Computed values

| formula | case | method | remark | ²⁹Si isotropic hf coupling (A_xx + A_yy + A_zz)/3 [MHz] | silicon-29 dipolar hyperfine coupling constant (A∥ − A_iso)/2 [MHz] |
|---|---|---|---|---|---|
| Si-I | O_i-Au_Si associate, charge 0, spin 1/2, about Cs symmetry, nucleus: Si with 4 Si at 2.33 to 2.36 Å, 4.72 Å from the atom with the most spin, mean of 2 alike | r2SCAN on HSE06 geometries | the isotropic part lacks core polarization | -12.4 | -2.57 |